Simulation summary

Q: What does PBE give for ReCoP (010) in Pnma (7.6 Å thin film)?
A: The work function is 5.04 eV.

Task: estimate the LDA result for a neutral W vacancy in WMoSe4 in P-6m2 (24-atom cell, from the pure elements) (remark: doubtful: it includes the strain energy of another functional's geometry).
Answer: defect formation energy 4.86 eV

Q: What does PBEsol give for the Bi_Sn defect in a sheet of SnPtSe4 (x_Bi = 25%)?
A: The vertical distance between the top and bottom atoms is 3.088 Å, the mean dopant-site bond length (CN = 6) is 2.825 Å and the areal strain based on area per atom is 0.953 %.

Q: What does HSE06 give for Al3PAsSb (010) in Imm2 (4.1 Å thin film)?
A: The calculated smallest direct gap is 2.143 eV.

Task: estimate the PBEsol result for Sc3AlGa2N6 in C2/m.
Answer: harmonic mean of the directional hole effective masses 0.582 m₀

Task: estimate the MACE-MPA-0 (machine-learned potential) result for InGa5P6 (010) in Cm (11.7 Å thin film).
Answer: surface energy 0.68 J/m²

Q: What does MACE-MPA-0 (machine-learned potential) give for the (101) surface of SrFe2As2 in I4/mmm (3.8 Å film)?
A: The surface energy is 1.09 J/m².

Task: estimate the LDA result for V2MoO8 in Cm.
Answer: electron effective mass m* 1.23 m₀

Task: estimate the PET-OMAD-S (machine-learned potential) result for a neutral Nb vacancy in TiNbAl6 in Cmmm (32-atom cell, from the pure elements).
Answer: defect formation energy 2.53 eV

Task: estimate the MACE-MPA-0+D3(BJ) (machine-learned potential) result for Sn3ZnO4 in Pmm2.
Answer: GH 16.89 GPa and E_VRH 44.64 GPa

Q: What does revPBE give for the N_C defect (site 4 of 5) in Al4HfZrC5 in R3m (x_N = 20%)?
A: The density of electronic states g(E) within roughly 0.4 eV on either side of the Fermi level is 0.084 states/eV per atom.

Task: estimate the PBE result for WCr2P3 (11-20) in P-6m2 (7.8 Å thin film) (remark: doubtful).
Answer: work function 4.61 eV

When NbSi2 (P6222) is measured, the work function is 4.2 eV.
Task: estimate the RPBE result for C40 NbSi2 (0001) (11.0 Å thin film).
Answer: work function 3.94 eV

Task: estimate the PBE result for hexagonal GeO2 (0001) (5.8 Å thin film).
Answer: EA 6.14 eV

Task: estimate the MACE-MPA-0 (machine-learned potential) result for ordered Hf0.5Zr0.5GeO4 in I-4.
Answer: GH 90.44 GPa, E_VRH 237.3 GPa, C11 388.7 GPa, C12 148.1 GPa, C13 135.1 GPa and C33 297.2 GPa

Task: estimate the PBE0@PBE result for InGa4YN6 in P3m1.
Answer: calculated widest DOS gap near the Fermi level EF 2.570 eV and calculated HOMO-LUMO energy gap ΔEHL 2.570 eV

Q: What does PBEsol give for the (010) surface of BiSbTe4 in C2/m (6.9 Å film)?
A: The surface energy is 0.35 J/m².

Task: estimate the PBE result for the (001) surface of LiSrSbS3 in P21/c (12.1 Å film).
Answer: surface energy 0.29 J/m²

Q: What does WC give for ordered Mg0.5Hg1.5GeSe4 in C2 (remark: doubtful: it includes the strain energy of another functional's geometry)?
A: The mixing energy relative to Hg2GeSe4 and Mg2GeSe4 in the I-4 structure is -0.528 meV per atom.

Task: estimate the PBEsol result for Au2InSn in Pmn21.
Answer: density of electronic states g(E) within roughly 0.2 eV on either side of the Fermi level 0.378 states/eV per atom

Q: What does HSE06 give for ordered Hf0.5Ti0.5O2 (100) in I-4m2 (7.8 Å thin film)?
A: The calculated smallest direct gap is 4.901 eV.

Task: estimate the LDA result for the (11-20) surface of Ga2GeTe in R3m (4.2 Å film).
Answer: mean nearest-neighbour distance 2.468 Å, film thickness measured between the outermost atomic centers 2.986 Å and minimum distance between any two atoms 2.420 Å

Task: estimate the PBE+D3 result for an isolated sheet of ordered Ge0.5Si0.5P in Cm (1 ML) (remark: doubtful).
Answer: EA 3.83 eV

Task: estimate the PET-MAD-S 1.6 (machine-learned potential) result for Pb12S10TeSe in C2/m.
Answer: V/N 27.7 A^3/atom